| Compound | System | Theory | Remark | Result |
|---|---|---|---|---|
| clean (0001) facet of Ru | reaction Hf(OiPr)4 → C12H27HfO4* + H* (by C-H scission; Hf(OiPr)4 = tetraisopropoxohafnium) at a full inhibitor layer of aniline (bound by aniline → C6H6N* + ½ H2; 1.9 per nm²), 1.57 nm² surface unit cell | rev-vdW-DF2//r2SCAN+rVV10 | not checked against measurements | reaction energy (from the separated reactants to the adsorbed products) -1.15 eV |
| the reaction Al(CH3)2F* → Al(CH3)2* + F* on Mo(110) | - | optB88-vdW//rev-vdW-DF2 | this method puts whole depositions too far uphill; a pose with a barely broken bond is lower | reaction energy (each species adsorbed separately) 0.43 eV |